Simulation summary

Within r²SCAN, Pb substituting for Al (next to 3 Co) in CoCuAl3 (R3m) (1 in 21) is found to have an electronic DOS in a window of about ±0.4 eV centered on the Fermi energy of 0.434 states/eV per atom, a spin polarization around the Fermi energy of -27.42 %, a net spin magnetization integrated over the cell of 10.16 μ_B and a largest local spin magnetic moment μ_spin of 1.707 μ_B.
The (100) surface of intermetallic Rh₃Ni (I4/mmm, #139) (7.4-Å-thick slab) was studied in optPBE-vdW, where its electron work function equals 5.30 eV.
A Fe-on-Rh substitution in intermetallic Ca₄RhAg₃ (R3̄m, #166) (1 of 4 replaced) was studied in r²SCAN (remark: doubtful), where its ΔE_sub equals 2.24 eV.
Br substituting for C (site 3 of 4) in 8H-SiC (P63mc) (12.5% Br) was studied in HSE06, where its calculated E_LUMO − E_HOMO equals 0.000 eV.
KC₂N₅H₄O₆ (P1, #1) was studied in HSE06+D3, where its calculated Eg (direct) equals 4.042 eV.
Within PBEsol, the (110) surface of manganese rhodium cobalt silicide (MnRhCoSi) (F4̄3m, #216) (4.1-Å-thick slab) is found to have an avg. NN distance rNN of 2.390 Å, a film thickness (nucleus to nucleus) of 2.449 Å and a separation of the closest pair of atoms of 2.344 Å.
Within MS-PBEl, intermetallic MnAl₁₂ (Im3̄, #204) is found to have an electronic DOS in a window of about ±0.4 eV centered on the Fermi energy of 0.270 states/eV per atom.
Within PBEsol, a neutral Pt vacancy (site 4 of 4) in intermetallic Ca₃LaPt₈ (P1, #1) (periodic cell with 36 atoms) is found to have an electronic DOS in a window of about ±0.4 eV centered on the Fermi energy of 0.592 states/eV per atom.
Within HSE12, Li₂CdSiSe₃Te (Cm, #8) is found to have a calculated energy band gap of 2.71 eV.
Within r²SCAN, the (001) surface of Ca2WO5 (C2) (5.4 Å film) is found to have an IP of 5.35 eV.
A neutral Zn vacancy (13-fold site) in intermetallic NiAg₂Zn₅ (I4/mmm, #139) (periodic cell with 32 atoms) was studied in r²SCAN, where its average outward displacement of the defect's nearest neighbors equals -0.196 Å and its maximum host-atom displacement Δr_max equals 2.218 Å.
Within r²SCAN, a W-on-Nb substitution in intermetallic CaNb₂Ru₃ (P4/mmm, #123) (1 of 8 replaced) is found to have an electronic DOS in a window of about ±0.4 eV centered on the Fermi energy of 0.774 states/eV per atom.
Within r²SCAN, a (100)-cut slab of intermetallic MgHfBi (~11 Å thick ({110} of the parent tetragonal lattice), outermost Mg replaced by Al) is found to have an electronic DOS in a window of about ±0.2 eV centered on the Fermi energy of 0.429 states/eV per atom.
Within r²SCAN, the (100) surface of intermetallic Mg₂HfGa₅ (I4/mmm, #139) (8.0-Å-thick slab) is found to have an electronic DOS in a window of about ±0.2 eV centered on the Fermi energy of 0.457 states/eV per atom.
Within HISS, the (010) surface of gold bismuth oxide (AuBiO₂) (P2₁/m, #11) (10.9-Å-thick slab) is found to have a calculated Eg (direct) of 2.862 eV.
A neutral Br vacancy in Rb₂PdI₂Br₄ (I4/mmm, #139) (periodic cell with 36 atoms) was studied in HSE06, where its calculated max. energy gap near EF equals 1.130 eV, its calculated E_LUMO − E_HOMO equals 1.130 eV, its net spin magnetization integrated over the cell equals 1 μ_B and its largest local spin magnetic moment μ_spin equals 0.474 μ_B.
Within PBEsol, calcium copper oxide (CaCuO₂) (Cmcm, #63) (remark: doubtful: the k-points may have missed a band edge, or a crossing of bands) is found to have an electronic DOS in a window of about ±0.4 eV centered on the Fermi energy of 0.176 states/eV per atom.
The (100) surface of WFePt2 (I4/mmm) (5.7 Å film) was studied in HSE06, where its calculated energy band gap equals 0.00 eV.
hexagonal tricobalt nitride was studied in WC, where its electronic DOS in a window of about ±0.4 eV centered on the Fermi energy equals 1.235 states/eV per atom, its spin polarization around the Fermi energy equals -42.64 % and its largest local spin magnetic moment μ_spin equals 0.840 μ_B.
The (010) surface of IrAsTe (Pca2₁, #29) (12.3-Å-thick slab) was studied in r²SCAN, where its IP equals 5.14 eV.
An Au-on-Sn substitution in intermetallic Ti₂Sn (P6₃/mmc, #194) (1 of 12 replaced) was studied in HSE06, where its electronic DOS in a window of about ±0.4 eV centered on the Fermi energy equals 0.534 states/eV per atom.
A neutral N interstitial in K3ZrNb2O9 (P-3m1) (30-atom cell) was studied in EV93 (remark: doubtful: the average over energy may be far from the value at the Fermi level itself, and can even change the other way), where its electronic DOS in a window of about ±0.4 eV centered on the Fermi energy equals 0.102 states/eV per atom.
barium gadolinium oxide (BaGdO₂) (R3̄m, #166) was studied in PBEsol+SOC, where its electronic DOS in a window of about ±0.2 eV centered on the Fermi energy equals 0.392 states/eV per atom, its largest local spin magnetic moment μ_spin equals 6.685 μ_B and its maximum absolute local orbital moment equals 0.062 μ_B.
The (0001) surface of intermetallic Rh₇Pt₂ (P3̄1m, #162) (6.6-Å-thick slab) was studied in PBEsol+DMFT, where its calculated energy band gap equals 0.00 eV.
The (110) surface of zirconium cobalt nickel antimonide (Zr₂CoNiSb₂) (I4̄2d, #122) (6.4-Å-thick slab) was studied in BEEF-vdW, where its electronic DOS in a window of about ±0.2 eV centered on the Fermi energy equals 0.526 states/eV per atom.
Within r²SCAN, WRu4Al3 (I4/mmm) is found to have a unit cell dimension a of 4.263 Å, a c of 12.03 Å, a ρ_calc of 10.16 g/cm^3, an avg. NN distance rNN of 2.594 Å and a separation of the closest pair of atoms of 2.588 Å.
intermetallic Au₃In₂Bi₂ (C2/m, #12) was studied in r2SCAN+D3(BJ)+SOC, where its calculated energy band gap equals 0.00 eV.
A Bi-on-Te substitution (site 1 of 2) in NbW₃Se₆Te₂ (P3m1, #156) (1 of 6 replaced) was studied in LDA (remark: doubtful: the average over energy may be far from the value at the Fermi level itself, and can even change the other way), where its electronic DOS in a window of about ±0.4 eV centered on the Fermi energy equals 0.417 states/eV per atom.
Zn₂TiO₄ (dizinc titanate) (Fd3̄m, #227) was studied in PBEsol+DMFT, where its highest long-lived on-site d-electron moment in the paramagnetic (PM) phase equals 0.012 μ_B and its maximum short-time (τ = 0) d-shell moment equals 1.201 μ_B.
A neutral K vacancy in K₂RuO₂F₄ (C2/m, #12) (vs. pure elements, 36 atoms/cell) was studied in r2SCAN+D3(BJ), where its defect formation energy equals 5.66 eV.
Within HSE06, copper hafnium arsenide (Cu₂HfAs₂) (P3̄m1, #164) is found to have an electronic DOS in a window of about ±0.4 eV centered on the Fermi energy of 0.108 states/eV per atom.
A Mo-on-Pt substitution in L10 CoPt (1 of 16 replaced) was studied in PBEsol (remark: doubtful), where its electronic DOS in a window of about ±0.4 eV centered on the Fermi energy equals 1.197 states/eV per atom, its spin polarization around the Fermi energy equals -48.41 %, its net spin magnetization integrated over the cell equals 31.07 μ_B and its largest local spin magnetic moment μ_spin equals 1.798 μ_B.